{"compound": "monoclinic Cs7Ca2H11", "space_group": "C2/m, #12", "method": "G0W0 with spin-orbit coupling", "computed E_g [eV]": 4.7}
{"compound": "rhombohedral Cu6MnTiSb6F42", "space_group": "R-3, #148", "method": "DFT (r2SCAN)", "G-modulus [GPa]": 13, "elastic modulus [GPa]": 28}
{"compound": "Ca2La2NiO6(O2)", "space_group": "P21/c", "method": "DD-r2SCANH with spin-orbit coupling", "offset of the lowest direct gap above the band gap computed with DD-r²SCANH [eV]": 0.06}
{"compound": "cubic ScCu24Al7", "space_group": "Fm-3m, #225", "method": "DFT (r2SCAN)", "heat of formation [eV atom⁻¹]": -0.2}
{"compound": "tetragonal Co2Ni2Pt5", "space_group": "I4/mmm, #139", "system": "(109) surface plane", "method": "DFT (r2SCAN)", "remark": "on (109), O next to Co and Pt, H to Pt", "H2O dissociated-state energy with the fragments next to each other (r2SCAN meta-GGA) [eV]": -0.72}
{"compound": "cubic RhPtGe", "space_group": "F-43m, #216", "method": "DFT (r2SCAN)", "bulk modulus B_0 [GPa]": 206}
{"compound": "monoclinic Li2CoN", "space_group": "C2/m, #12", "method": "DFT (r2SCAN)", "magnetic moment per atom [μB/atom]": 0.0}
{"compound": "orthorhombic Ca2GaAlO5", "space_group": "Pnma, #62", "method": "hybrid DFT (HSE06)", "V/N [Å³ per atom]": 12}
{"compound": "orthorhombic SO2F2", "space_group": "Fmm2, #42", "method": "r2SCAN+rVV10", "heat of formation [eV atom⁻¹]": -1.7}
{"compound": "orthorhombic K2SiP2", "space_group": "Ibam, #72", "method": "hybrid DFT (HSE06)", "magnetic moment per atom [μB/atom]": 0.0}
{"compound": "orthorhombic Zr2NiSi4SbTe", "space_group": "Cmmm, #65", "method": "DFT (r2SCAN)", "decomposition energy ΔE_d (compound minus competing phases) [meV per atom]": 26, "total density of states (TDOS) at E_F [per eV per atom]": 0.16}
{"compound": "tetragonal scheelite BiVO4", "space_group": "I41/a", "system": "(101) surface", "method": "r2SCAN+U", "E_surf [J m-2]": 0.4}
{"compound": "Zn2Ta2O7", "space_group": "C2/m", "method": "r2SCAN+rVV10", "computed E_g [eV]": 3.9}
{"compound": "monoclinic Li5CoN3", "space_group": "C2/m, #12", "system": "V_N×, N-rich conditions", "method": "DFT (r2SCAN)", "defect formation enthalpy ΔH_f [eV]": 1.0}
{"compound": "orthorhombic TiO2", "space_group": "Pbcn, #60", "method": "DFT (r2SCAN)", "bulk modulus B_0 [GPa]": 209, "measured": "TiO2 (rutile, P42/mnm): bulk modulus 217.1 GPa (adiabatic)"}
{"compound": "tetragonal MgPd7Si2", "space_group": "I4/mmm, #139", "method": "DFT (r2SCAN)", "heat of formation [eV atom⁻¹]": -0.6}
{"compound": "orthorhombic NbVO5", "space_group": "Pnma, #62", "method": "r2SCAN+rVV10", "V/N [Å³ per atom]": 14}
{"compound": "trigonal AlTaO4", "space_group": "P3121, #152", "method": "DFT (r2SCAN)", "G-modulus [GPa]": 15, "elastic modulus [GPa]": 23}
{"compound": "monoclinic Ta2Si3As", "space_group": "P21/m, #11", "method": "DFT (r2SCAN)", "computed E_g [eV]": 0.0}
{"compound": "monoclinic Ag2HgGeTe3S", "space_group": "Cm, #8", "system": "(010) surface plane", "method": "DFT (r2SCAN)", "remark": "on (010), next to Ag, Hg and Te", "H2 dissociated-state energy with the fragments next to each other (r2SCAN meta-GGA) [eV]": 0.63}
{"compound": "tetragonal ordered Rb0.5K0.5Ti2W5Bi", "space_group": "P4mm, #99", "method": "r2SCAN+rVV10", "density [g/cm³]": 11.25, "decomposition energy ΔE_d (compound minus competing phases) [meV per atom]": 88, "atomization energy per atom [eV atom⁻¹]": 6.23, "total density of states (TDOS) at E_F [per eV per atom]": 0.60}
{"compound": "rhombohedral NaWO3", "space_group": "R-3c, #167", "method": "DFT (r2SCAN)", "heat of formation [eV atom⁻¹]": -2.3}
{"compound": "Ni5Al2O8", "space_group": "Immm", "system": "(001) surface", "method": "r2SCAN+U", "E_surf [J m-2]": 1.1}
{"compound": "tetragonal BaPdPtTlIn", "space_group": "P4/nmm, #129", "system": "(101) surface plane", "method": "DFT (r2SCAN)", "E_vac − E_F [eV]": 2.7}